DFT results

Task: estimate the HISS result for O vacancy with added N near the amorphous HfO2/amorphous InGa3Zn2O8 interface (0.7 Å into the amorphous InGa3Zn2O8 from interface 1) (remark: one site in one model; shallow levels aren't counted; includes a wider rearrangement of the stack; a more oxidized form may be more stable).
Answer: thermodynamically stable charge state with EF at the valence band maximum of amorphous InGa3Zn2O8 5 e